crystal  symmetry  case  theory  lowest optical phonon at the zone centre (negative if imaginary) [cm⁻¹]
Rh3 V2  Immm  pressurized to 12 GPa  PET-OMAD-S (machine-learned potential)  90.93